Computed values

* baddeleyite-type HfO2, H_i–In_Hf pair, overall spin moment 1 μB when the defect charge is -1, 0 μB when it is -2, metastable arrangement when it is -1: HISS (remark: one charge is never the lowest (negative U); the pair isn't bound at some charges; such values missed their lab check) relaxation energy (charge -1, from the geometry of charge -2) 1.87 eV, Huang Rhys factor (charge -1, from the geometry of charge -2) 55, effective phonon energy (charge -1, along the -1/-2 configuration coordinate) 31 meV, relaxation energy (charge -2, from the geometry of charge -1) 2.31 eV, Huang Rhys factor (charge -2, from the geometry of charge -1) 55, effective phonon energy (charge -2, along the -1/-2 configuration coordinate) 40 meV
* ordered Mg0.5Zn0.5O (Pmc2_1), Mn_Mg, alloy with an ordered atomic arrangement: HSE06 (remark: this method missed its lab check on levels) zero phonon line (electron capture at charge +1) 2.20 eV, relaxation energy (electron capture at charge +1) 1.35 eV, mean phonon energy (electron capture at charge +1) 73 meV, lower bound on the Huang Rhys factor (electron capture at charge +1) 18.5, classical barrier to nonradiative capture (electron capture at charge +1) 0.13 eV, emission peak if radiative (electron capture at charge +1) 0.85 eV
* HCOOH* → HCOO* + H* on Ru(0001) with 1.3 2,3-dimethylbutadiene molecules per nm² preadsorbed, 1.59 nm² cell, dmbd: 2,3-dimethylbutadiene: rev-vdW-DF2 (remark: this method missed its lab check on clean surfaces' barriers) activation barrier from the adsorbed reactant 0.22 eV, reverse activation barrier from the separately adsorbed products 1.37 eV
* hydroxylated α-Al2O3(0001) surface with 15.3 bridging OH groups per nm², band of the bend of OH bonded to two Al (mixed with the rock of CH3 bonded to Si; the lower in wavenumber of 2 such; 3 modes per cell) at the reacting site before the step O-SiMe3* + ZnEt2 → O-ZnEt* + SiMe3Et (earlier: SiMe3(NMe2) binds at O-H and loses NMe2 as HNMe2), computational cell 1.4 nm² in area: r2SCAN+rVV10 (remark: such values missed their lab check in r2SCAN+rVV10) harmonic wavenumber of the band's lowest mode 822 cm-1, harmonic wavenumber of the band's highest mode 857 cm-1, harmonic wavenumber (as seen by a field normal to the surface) 856 cm-1, harmonic wavenumber (as seen by a field parallel to the surface) 828 cm-1
* a single S adatom on Mo(100): transition-state theory on r2SCAN+rVV10 with PBEsol's prefactor (remark: this method missed its lab check on barriers; the slab's magnetism may be an artefact) rate per path of hopping in the easiest direction (25 °C) 7.1e-05 s⁻¹, rate per path of hopping in the easiest direction (100 °C) 0.18 s⁻¹, rate per path of hopping in the easiest direction (250 °C) 1400 s⁻¹, rate per path of hopping in the easiest direction (400 °C) 190000 s⁻¹
* (000-1) face of 4H-SiC with one H on each top C atom, after adsorbing 4.1 HCl units per nm², periodic surface cell, 0.98 nm² in area: HSE06//r2SCAN+rVV10 (remark: a rebuilt layer, which a real surface needn't reach; on the hexagonally stacked one of this polytype's two terraces; r2SCAN+rVV10 missed its lab check on level shifts) highest occupied level of the slab's upper half (relative to vacuum) -5.87 eV, lowest unoccupied level of the slab's upper half (relative to vacuum) -2.37 eV
* clean TiC(100) surface, ordered monolayer of the carboxylic acid C9H18O2 (R-COOH → RCOO* + ½ H2, R = octyl), 5.36 × 10¹⁴ molecules/cm², 1 per cell: BEEF-vdW on rev-vdW-DF2 geometries (remark: this kind of calculation missed its lab check; such changes were mostly too negative) change in work function on coating -0.20 eV
* β-Si3N4(0001) with 6.0 NH2 and 6.0 NH per nm², band of the Si-N stretch of NH2 bonded to Si (3 modes per cell) at the reacting site after the step N-H* + HfBr4 → N-HfBr3* + HBr, 1.5 nm² cell: r2SCAN+rVV10 (remark: the product may have lower forms; less sure, as it couples to atoms that were held) share of the named motion in the band 59 %
* C (Fd-3m), Pt on C's site, charge 0, atom: C with 3 C at 1.43 to 1.53 Å and 1 Pt at 1.84 Å, 1.8 Å from the defect: HSE06 ΔSCF on r2SCAN geometries (remark: such values missed their lab check; the ground state's spin is unsure; one k-point can split like atoms by about 0.3 eV) core-level C 1s binding-energy shift (relative to the perfect crystal) -2.07 eV
* Nb4N3 (I4/mmm), potassium diffusing by the vacancy mechanism, substitutional on the Nb site, paired with V_Nb: r2SCAN (remark: this method missed its lab check) activation energy of diffusion at a fixed vacancy concentration 3.52 eV
* AlCo (Pm-3m), randomly placed interstitial C atoms, 2.8 defects per 100 lattice sites, initialized ferromagnetically: PBEsol typical distance from C to the nearest C 4.41 Å, typical distance from C to the nearest Al 2.07 Å, typical distance from C to the nearest Co 1.70 Å, typical distance from Al to the nearest Al 2.79 Å, typical distance from Al to the nearest Co 2.42 Å, typical distance from Co to the nearest Co 2.81 Å
* a-In–Ga–Zn–O with cation ratio In:Ga:Zn = 1:3:2, Zn atom (bonded to 4 O; 2.23 Å from the defect) at an O vacancy (charge +2; the missing O was bonded to 2 In, 1 Ga and 1 Zn; nearest metals Zn at 2.2 Å, In at 2.3 Å, In at 2.3 Å, Ga at 2.9 Å and Ga at 3.2 Å): LAK on r2SCAN geometries (remark: such values missed their lab check; a learned potential made the glass) quadrupole coupling C_Q of ⁶⁷Zn -21.8 MHz
* a-SiO2 surface with OH coverage of 4.1 nm⁻², etch step (*O)3SiF + HCl(g) + NH3(g) → (*O)2SiClF + *OH + NH3(g) (HCl breaking the Si-O back bond, with NH3 as the proton's relay), site: Si, initial bonds: F 1.58 Å, O 1.60 Å, O 1.61 Å, O 1.63 Å, bond broken: 1.63 Å, cell area: 1.45 nm²: rev-vdW-DF2//r2SCAN+rVV10 (remark: r2SCAN+rVV10 missed its lab check on barriers; a higher saddle may lie on the way; a proton is already shared or passed in the adsorbed state; one patch of a glass that a learned potential made; one site of one small amorphous model; the reference surface relaxed to a lower form; the saddle covers only a later part of the step; the surface is metastable, as it has a lower form) activation barrier (from the adsorbed state) 1.43 eV
* β-Ga2O3, V_O–Ca_Ga pair, O site: 3-fold Ga coordination, mean distance 1.91 Å, Ga site: 6-fold O coordination, mean distance 2.00 Å, net moment 1 μB (q = 0) and 0 μB (q = -1), metastable geometry for q = -1: DD-r2SCAN (remark: one charge is never the lowest (negative U)) transition level above valence band (0/-1) 4.06 eV, transition level below conduction band (0/-1) 1.48 eV
* single Ti adatom at a close-packed step of fcc Co(100): transition-state theory on RPBE (remark: the same calculation in r2SCAN+rVV10 missed its lab check on barriers; the prefactor is assumed, and may be tenfold off) rate per path of descending the step by exchange (25 °C) 5400 s⁻¹, rate per path of descending the step by exchange (100 °C) 290000 s⁻¹, rate per path of descending the step by exchange (250 °C) 2.8e+07 s⁻¹, rate per path of descending the step by exchange (400 °C) 3.4e+08 s⁻¹
* TiSi2 (Cmcm), cobalt diffusing by the vacancy mechanism, Si-site substitution plus Si vacancy, a < c < b cell convention: optB86b-vdW on r2SCAN geometries (remark: not checked against measurements) solute-vacancy binding energy (positive if they attract) -0.17 eV
* amorphous InGaZnO4, O atom (bonded to 2 In and 2 Zn; 2.29 Å from the defect) at an O vacancy (charge +2; the missing O was bonded to 4 Zn; nearest metals Zn at 2.3 Å, Zn at 2.4 Å, Zn at 2.4 Å, Zn at 3.3 Å and Zn at 3.4 Å): LAK on r2SCAN geometries (remark: such values missed their lab check; a learned potential made the glass) quadrupole coupling C_Q of ¹⁷O -3.22 MHz
* amorphous In-Ga-Zn oxide (In:Ga:Zn = 3:2:1), O atom (neighbours Zn at 1.99 Å (which has 4 O), In at 2.16 Å (5 O), In at 2.17 Å (6 O), In at 2.46 Å (3 O); 2.4 Å from the defect) at an O vacancy (charge 0; the missing O was bonded to 3 In and 1 Ga; nearest metals In at 1.4 Å, Ga at 2.1 Å, In at 2.3 Å, In at 2.6 Å and Zn at 3.3 Å): r2SCAN with half a core hole (remark: such values missed their lab check; a learned potential made the glass; it may ionize in a larger cell) shift of the onset of the O K-edge absorption (relative to the same atom without the defect) -0.17 eV, shift of the centroid of the O K-edge absorption (relative to the same atom without the defect) -0.34 eV
* the reaction CH2CCH* → CH2* + CHC* on Al-terminated NiAl(100): r2SCAN+rVV10//rev-vdW-DF2 (remark: the same calculation in rev-vdW-DF2 missed its lab check) activation barrier from the adsorbed reactant 2.03 eV
* reaction Rh(hfac)(CO)2* + O* → Rh(hfac)(CO)* + CO2* on Rh(211) precovered with 5.6 O per nm², 1.78 nm² cell, hfac: hexafluoroacetylacetonate: optB88-vdW//rev-vdW-DF2 (remark: the same calculation in rev-vdW-DF2 missed its lab check on clean surfaces' barriers; the barrier may be too high, as the path starts above the reactants' lowest state; the clean surface's value is doubtful; the barrier may be too low, as DFT didn't follow the whole path; it binds differently on the clean surface; the clean surface's cell may differ in width) energy of the transition state less that on the clean surface, both relative to the gas 2.63 eV
* bixbyite In2O3, Re_In, In site with 6 O ligands, mean bond length 2.19 Å, net spin moment 1 μB when the charge is +3 and 2 μB when it is +2: r2SCAN (remark: such values missed their lab check) relaxation energy (charge +3, from the geometry of charge +2) 0.85 eV, Huang Rhys factor (charge +3, from the geometry of charge +2) 20, effective phonon energy (charge +3, along the +3/+2 configuration coordinate) 38 meV, effective phonon energy (charge +2, along the +3/+2 configuration coordinate) 37 meV
* Si(111)-CH3 with 100 % atop coverage of the top Si atoms, one impact of a neutral 50 eV Ar atom, 0° incidence, line of flight 1.03 Å from a H atom sitting 2.3 Å above the top and 1.30 Å from another H atom sitting 2.3 Å above the top, T_slab = 0 K, depths below the topmost host atom (negative above): r2SCAN molecular dynamics (remark: one trajectory, not a mean) kinetic energy of the slab (at 327.4 fs) 10.89 eV
* ferroelectric o-phase (Pca21) Hf0.5Zr0.5O2 (001) layer between two grounded Ti-terminated TiN (111) contacts, 8 cation planes thick, ordered alloy, rock-salt TiN strained to fit the film, abrupt single-domain model, polarization counted from cubic fluorite, with 1/2 O removed and 1/2 N added for each outermost cation at its top interface, polarized toward the top interface, planes counted from the interface that the polarization points away from: r2SCAN+rVV10 (remark: not checked against measurements; the film became distorted at an interface) out-of-plane polar cation-anion offset in cation plane 2 0.26 Å, out-of-plane polar cation-anion offset in cation plane 3 0.27 Å, out-of-plane polar cation-anion offset in cation plane 4 0.27 Å, out-of-plane polar cation-anion offset in cation plane 5 0.27 Å, out-of-plane polar cation-anion offset in cation plane 6 0.27 Å, out-of-plane polar cation-anion offset in cation plane 7 0.18 Å
* shorted capacitor of tetragonal (P4mm) BaTiO3 (001) between Ru(0001) electrodes, 11 cation planes thick, ending in TiO2, hcp Ru strained to fit the film, abrupt single-domain model: PBEsol on r2SCAN+rVV10 geometries (remark: the same calculation in r2SCAN+rVV10 missed its lab check; carriers spilled into the film in r2SCAN+rVV10, so barriers and fields reflect a pinned band edge, not the interface; includes any change in the interface's bonding) change in the electron barrier on polarization switching (pointing away from the electrode minus toward it) 0.26 eV